Calculated properties

ScMnFe2Co2 in Imm2 was studied in GAM, where its ΔHf equals -0.13 eV/atom.
Within DFT-r2SCAN, CaPtGe in P63/mmc is found to have a ΔHf of -0.93 eV/atom.